| crystal | case | theory | remark | result |
|---|---|---|---|---|
| a-HfO₂ with a surface OH coverage of 6.7 per nm² | reaction O-H* + HfCp(NMe2)3 → O-Hf(C5H5)(NMe2)2* + HNMe2 (HfCp(NMe2)3 = (cyclopentadienyl)tris(dimethylamido)hafnium) at a full inhibitor layer of 1-octanethiol (bound by OctSH + OH* → C8H17S* + H2O; 4.2 per nm²), less one molecule per cell,, at a gas pressure of 10 Pa, in a 1.19 nm² simulation cell | transition-state theory on HSE06-D3(BJ)//r2SCAN+rVV10 | not checked against measurements; a surface atom is drawn up, over an unknown barrier; from a constrained structure, not a true saddle; one patch of a glass that a learned potential made; the top may be a constrained point on the way into the layer; with estimated vibrations | log10 of the rate constant of the reaction from the adsorbed state in s⁻¹ (250 °C) -13.5 |
| bare TiN(100) slab | reaction HfCl4 → HfCl3* + Cl* at a full inhibitor layer of aniline (bound by aniline → C6H6N* + ½ H2; 4.5 per nm²), less one molecule per cell,, at a gas pressure of 10 Pa, in a 1.78 nm² simulation cell | transition-state theory on rev-vdW-DF2//r2SCAN+rVV10 | not checked against measurements; from a constrained structure, not a true saddle; the top may be a constrained point on the way into the layer; with estimated vibrations | log10 of the net rate per site in s⁻¹, ignoring competing reactions (150 °C) -1.3; log10 of the net rate per site in s⁻¹, ignoring competing reactions (250 °C) -1.2; log10 of the net rate per site in s⁻¹, ignoring competing reactions (350 °C) -1.1 |